Q: What does HSEsol give for ordered Mo0.75W0.25Se3 [P4] (remark: doubtful: it includes the strain energy of another functional's geometry)?
A: The energy of mixing from WSe3 and MoSe3 in the P4/ncc structure is -0.492 meV/atom.